According to DFT (r2SCAN), orthorhombic Zr<sub>2</sub>AgAl in Pmmm, #47 has an absorptive part of the interband relative permittivity at 3 eV of 13 and an absorptive part of the interband relative permittivity at 5 eV of 7.5. According to DFT (r2SCAN), La2ZnAl7 in P4mm has an absorptive part of the interband relative permittivity at 0.5 eV of 48, an absorptive part of the interband relative permittivity at 0.75 eV of 45, an absorptive part of the interband relative permittivity at 1 eV of 47, an absorptive part of the interband relative permittivity at 1.25 eV of 36, an absorptive part of the interband relative permittivity at 1.5 eV of 28 and an absorptive part of the interband relative permittivity at 2 eV of 28. At the DFT (r2SCAN) level, cubic ScZrRhIr in F-43m, #216 shows an absorptive part of the interband relative permittivity at 3 eV of 9.1 and an absorptive part of the interband relative permittivity at 5 eV of 14. According to DFT (r2SCAN), alpha-iron disilicide has an absorptive part of the interband relative permittivity at 3 eV of 12 and an absorptive part of the interband relative permittivity at 5 eV of 18.